DFT results

ordered CuIn0.5Al0.5S1.5Se0.5 (P1, No. 1)
functional: LDA
hole mass (harmonic mean over directions): 0.380 m_e

V2MgO6 (C2/m, No. 12), -2.4% biaxial strain in the (010) plane, other dimensions held
functional: PET-OMat-S (machine-learned potential)
lowest optical phonon at the zone centre (negative if imaginary): 106.7 cm⁻¹

SnHgCu2Se2Te2 (Fmm2, No. 42), +1% uniaxial strain along [010]
functional: r²SCAN
lattice constant a: 8.665 Å
lattice constant b: 8.601 Å
lattice constant c: 11.82 Å
density: 6.479 g/cm³
mean distance to the nearest neighbour: 2.536 Å
shortest distance from Cu to its first shell of neighbours: 2.450 Å

GaPtZr (P63/mmc, No. 194)
functional: MS0
density of states within about 0.2 eV of the Fermi level: 0.573 states/eV per atom

Cd2MgS3 (P3m1, No. 156), -3% biaxial strain in the (0001) plane, other dimensions held
functional: r²SCAN
mean distance to the nearest neighbour: 2.454 Å
shortest distance from S to its first shell of neighbours: 2.406 Å
longest distance from S to its first shell of neighbours: 2.501 Å

YMn2Ga2C (P4/mmm)
functional: HSE06
transverse speed of sound in a polycrystal: 3.369 km/s
elastic Debye temperature: 445.6 K

AlInSc4N6 (Amm2, No. 38)
functional: GGA-PBEsol
remark: doubtful
mean electronic relative permittivity: 10.33
long-wavelength refractive index (mean over directions): 3.213

V3WC4 (P-6m2, No. 187)
functional: GGA-PBEsol
lowest optical phonon at the zone centre (negative if imaginary): 181.3 cm⁻¹
resistivity from phonons at 300 K (in the basal plane): 44.08 μΩ cm
resistivity from phonons at 300 K (along c): 56.40 μΩ cm
electron-phonon coupling constant λ: 0.994
electrons' mean free path at 300 K: 1.704 nm